First-principles data

According to HSEsol, the AsScTeY(112̄0) surface [R3m] (thickness t = 10.0 Å) has a WF of 3.41 eV.

According to r2SCAN, the SbTi₃(101) surface [I4/mcm] (thickness t = 4.6 Å) has a WF of 3.71 eV.

Measurements on Co (P63/mmc) find a work function of 5.2 eV (single crystal, (0001) face, angle-resolved photoemission). According to PBEsol+SOC, the cobalt(0001) surface [P6/mmm] (thickness t = 3.2 Å) has a WF of 4.17 eV.

According to r2SCAN+D3(BJ)-ATM, the (110) surface of V3AsN [Cmcm] (11.7 Å film) has a WF of 3.86 eV.

At the HSE06 level, the Ag₂Cu₃(101̄1) surface [R3̄m] (thickness t = 9.4 Å) shows a WF of 4.19 eV.

At the PBEsol level, the (100) surface of HfTi2O [Cmmm] (6.9 Å film) shows a WF of 3.98 eV.

At the HSE06 level, the Ga₂InRhSc₄(101̄0) surface [R3̄m] (thickness t = 5.5 Å) shows a WF of 3.51 eV.

According to HISS, the BCaSi(112̄0) surface [P6̄m2] (thickness t = 10.6 Å) has a WF of 3.58 eV.